diamond-cubic germanium, vacancy–Bi complex (V_{Ge}–Bi_{Ge}), at the measured lattice, charge -2, spin 1/2, about Cs symmetry, nucleus: Ge with 4 Ge at 2.45 to 2.46 Å, 4.26 Å from the atom with the most spin, mean of 2 alike by HSE06 (remark: probably depends on the cell's size; sensitive to the k-mesh; the isotropic part lacks core polarization) => isotropic ⁷³Ge hyperfine constant -3.92 MHz, ⁷³Ge dipolar hyperfine constant T (A∥ = a_iso + 2T) -1.11 MHz